two-atom system of uncharged H and N in free space, most stable electronic state found, E = 0 for the dissociated atoms | scalar-relativistic r²SCAN (remark: not checked against measurements) | interatomic potential at 0.05 Å: 1540.0 eV | interatomic potential at 0.07 Å: 1000.3 eV | interatomic potential at 0.1 Å: 616.3 eV | interatomic potential at 0.125 Å: 447.7 eV | interatomic potential at 0.15 Å: 340.3 eV | interatomic potential at 0.2 Å: 212.6 eV
the reaction AlH(CH3)2* → Al(CH3)2* + H* on Al/Ni-terminated NiAl(110) precovered with 12.8 Al per nm², 0.94 nm² cell | r²SCAN+rVV10//rev-vdW-DF2 (remark: the same calculation in rev-vdW-DF2 missed its lab check on clean surfaces' barriers; the surface itself rearranges) | energy barrier for the surface reaction from the adsorbed initial state: 0.25 eV | energy of the activated complex relative to the reactant in the gas phase: -1.23 eV | transition-state energy relative to that on the clean surface, both referenced to the gas phase: 0.81 eV
hexagonal GaN, manganese-hydrogen pair (Mn_Ga–Hᵢ), charge 0, C3v symmetry, local vibrational mode: the highest of 3, mainly a stretch of N-H | RPBE at r²SCAN's lattice | harmonic frequency: 3321 cm⁻¹
the reaction HCHO* → CH2* + O* on Ru(10-11) | rev-vdW-DF2 (remark: this method missed its lab check) | energy barrier for the surface reaction from the adsorbed initial state: 0.65 eV | energy of the activated complex relative to the reactant in the gas phase: -1.29 eV
rock salt ZrN (Fm3̄m, cubic), at the r2SCAN equilibrium geometry | PBEsol | mean Fermi velocity vF: 10.5 ×10⁵ m/s
reaction Co(CH3N(CH3)CH2CHN(CH3)CH3)Cl* → Co(CH3N(CH3)CH2CHN(CH3)CH3)* + Cl* on Co(0001) | RPBE//rev-vdW-DF2 (remark: this method puts whole depositions too far uphill) | ΔE of reaction with adsorbates at infinite separation: -0.15 eV
polar orthorhombic (Pca21) ZrO₂ with Ti on 6.25% of the cation sites, film orientation (001), 0% biaxial strain, Zr₃₀Ti₂O₆₄ simulation cell, one quasi-random structure | HSE06 on r²SCAN+rVV10 geometries (remark: not checked against measurements) | theoretical bandgap energy (counting any defect levels): 4.68 eV
ZnGaInO₄ (P2/m, monoclinic), gold dopant on a gallium site (AuGa), ordered cations, spin moment of 1 μB in the +1 charge state and 0 μB in the 0 charge state | DD-r²SCAN (remark: such barriers missed their lab check, and real ones can be far lower) | height of the crossing point above the initial-state minimum in the configuration coordinate diagram, electron capture at q = +1: 1.03 eV | Marcus activation energy for electron capture by the defect in charge state +1: 1.03 eV | Marcus hole-capture barrier, q = 0: 0.03 eV